α-quartz SiO2 [P3221], interstitial B, net spin 0 μB at charge +1 and 1 μB at charge 0, in a metastable form at charge +1 by DD-r²SCAN + one-dimensional multiphonon theory with HSE06 coupling (remark: one charge is never the lowest (negative U); from an extrapolated curve; other routes probably dominate; such values missed their lab check badly, and real capture can be far faster) -> direct MPE electron capture cross section at room temperature (initial charge +1) 1.3e-22 cm²